Computed values

ordered In$_{0.4}$Ga$_{0.2}$Al$_{0.4}$As (Cm, No. 8), Se$_{As}$ defect (next to 1 Al and 3 In), 1 out of 15 / r²SCAN+D3(BJ) (remark: doubtful: it includes the strain energy of another functional's geometry) / substitution energy: 0.35 eV